| Compound | Space group | Case | Functional | Remark | Result |
|---|---|---|---|---|---|
| a-GaZnO (Ga:Zn = 1:1) | - | O atom (bonded to 3 Ga and 1 Zn; to 2 Ga and 1 Zn without the defect; 2.33 Å from the defect) at an O vacancy holding two H (charge +2; as one H on metal and a hydroxyl; the missing O was bonded to 2 Ga and 1 Zn; nearest metals Ga at 1.7 Å, Ga at 1.9 Å, Zn at 2.3 Å, Zn at 2.7 Å and Ga at 3.4 Å) | LAK on r²SCAN geometries | such values missed their lab check; a learned potential made the glass | NQCC C_Q for ¹⁷O -3.58 MHz |
| diamond cubic Si | Fd-3m | interstitial W, neutral | PBEsol (partly with r²SCAN force constants) + T-matrix | not checked against measurements; from a small supercell, whose images affect the defect strongly | lowest resonance frequency of phonon scattering from scattering phase shifts, sharp and broad resonances alike 5.2 THz |
| interstitial H near the interface of amorphous Al2O3 on β-Ga2O3(-201) | - | 4.2 Å into the amorphous Al2O3 from interface 2, bonded to 1 O at charge +1, bonded to 2 Al at charge -1 | HSE06 | one site in one model; one charge is only metastable; this method missed its lab check; includes rebonding | vertical level above valence band of β-Ga2O3 (charge 0 to +1) 0.84 eV; structural relaxation energy after vertical charging, q = 0 to q = +1 5.63 eV; ΔQ = (Σ m_i ΔR_i²)^½ between charge states +1 and 0 3.7 amu^½ Å |
| glassy In2O3 | - | O atom (of a hydroxyl; neighbours In at 2.11 Å (which has 6 O), In at 2.24 Å (6 O), In at 2.40 Å (5 O); H at 1.022 Å; 1.02 Å from the defect) at interstitial H (charge -1; as a hydroxyl; nearest metals In at 2.4 Å, In at 2.5 Å, In at 2.7 Å, In at 2.9 Å and In at 2.9 Å) | r²SCAN ΔSCF | a learned potential made the glass; it may ionize in a larger cell; metals trap two of the electrons, and in HSE06 such forms are almost never as stable as charge +1; includes a lasting rearrangement of the glass; without the cell's charged background, about 0.2 eV higher per unit of positive charge | O 1s binding energy relative to the average for oxygen in the defect-free film 1.09 eV |
| O dangling bond (one Si back-bond) near the a-SiO2/1L-MoS2 interface | - | 1.6 Å into the amorphous SiO2 from interface 1, total charge 0, reaction: O-H + H′2 → O-H′ + HH′ | HSE06+D3(BJ) | one path at one site in one model; this method missed its lab check | E_a,fwd 2.10 eV; activation energy of the reverse reaction 2.10 eV; energy of the final state relative to the initial state 0.00 eV |
| Ti5Si3 | P63/mcm | dissolved Ge, rich limits set by the pure elements or spontaneous vacancies, ignoring other compounds | optB86b-vdW on r²SCAN geometries | the same calculation in r2SCAN missed its lab check; this route is in doubt | equilibrium E_a for Ti-vacancy-assisted diffusion from the ground-state site, Ti-rich 8.86 eV; Si-rich equilibrium activation enthalpy of diffusion via V_Ti, with its most stable site as the zero of energy 4.75 eV |
| OC(O)CHCO(ads) on Pt(111) | - | - | rev-vdW-DF2 | - | net charge of the adsorbed species by Bader analysis -0.45 e; work function shift on adsorption at 1 adsorbate per 1.29 nm² 0.65 eV; largest harmonic frequency of the adsorbed species 2990 cm^-1 |
| Ti2N | P42/mnm | He trapped at a vacancy of N, He next to 4 Ti | r²SCAN+rVV10 on rescaled r²SCAN geometries | not checked against measurements | binding energy of interstitial helium to the vacancy excluding ZPE (positive for attraction) 0.40 eV; trapping energy of interstitial helium at the vacancy (positive if trapping is favourable, including r2SCAN zero-point energy) 0.39 eV |